First-principles data

ZnEt2 adsorbed on bare AlN(10-10), coverage 0.59 per nm², reacted: split into ZnC2H5 (on N) and C2H5 (on Al), 1 Zn-C bond opened by HSE06-D3//r2SCAN+rVV10 (remark: not checked against measurements; other products may be lower) → reactive chemisorption energy, gas-phase reference (negative = exothermic) -3.04 eV
MeSO3H adsorbed on amorphous Si2N2O with 1.7 NH2, 3.4 OH and 3.4 NH per nm², coverage 0.85 per nm², reacted: split into CH3SO3 (unbound) and H (on N), 1 O-H bond opened by ωB97M-V//r2SCAN+rVV10 (remark: not checked against measurements; one small patch, and a learned potential made the glass; the surface is metastable, as it has a lower form; other products may be lower) → reactive chemisorption energy, gas-phase reference (negative = exothermic) -1.45 eV
1,3-dimethylimidazol-2-ylidene adsorbed on hydroxylated anatase TiO2(001), with 4.7 terminal OH per nm², coverage 0.78 per nm², reacted: C5H9N2 (with H from the surface, unbound) by RPBE-D3//r2SCAN+rVV10 (remark: not checked against measurements; the real surface's reconstruction is left out; other products may be lower) → reactive chemisorption energy, gas-phase reference (negative = exothermic) -2.30 eV
N2O on defective single-layer MoS2 (unsupported), with 1 in 16 S sites of the top S layer vacant, coverage 0.72 per nm², reacted: split into N2 (unbound) and O (on Mo), 1 N-O bond opened by HSE06-D3//r2SCAN+rVV10 (remark: not checked against measurements; other products may be lower) → reactive chemisorption energy, gas-phase reference (negative = exothermic) -4.84 eV
InMe3 adsorbed on amorphous Al2O3 with 7.2 OH per nm², coverage 0.90 per nm², reacted: split into InC2H6 (on O) and CH3 (on Al), 1 In-C bond opened by ωB97M-V//r2SCAN+rVV10 (remark: not checked against measurements; one small patch, and a learned potential made the glass; the surface is metastable, as it has a lower form; other products may be lower) → reactive chemisorption energy, gas-phase reference (negative = exothermic) -1.39 eV
CO on a-SiO2 with 2.1 Me3SiO and 2.1 OH per nm², coverage 0.69 per nm², reacted: C2H3O (with CH3 from the surface, on Si) by RPBE-D3//r2SCAN+rVV10 (remark: not checked against measurements; one small patch, and a learned potential made the glass; the surface is metastable, as it has a lower form; other products may be lower) → reactive chemisorption energy, gas-phase reference (negative = exothermic) -0.15 eV
F2 adsorbed on Mo(110)-(2×1)-O with 0.5 ML O in threefold hollows, coverage 0.89 per nm², reacted: split into 2 × F (on Mo), 1 F-F bond opened by vdW-DF2 (remark: not checked against measurements) → reactive chemisorption energy, gas-phase reference (negative = exothermic) -7.53 eV
HfBr4 adsorbed on Cl-terminated Si(100)-(2×1) with one Cl per dimer atom, coverage 0.85 per nm², reacted: split into HfClBr3 (with Cl from the surface, unbound) and Br (on Si), 1 Br-Hf bond opened by ωB97M-V//r2SCAN+rVV10 (remark: not checked against measurements; other products may be lower) → reactive chemisorption energy, gas-phase reference (negative = exothermic) -0.50 eV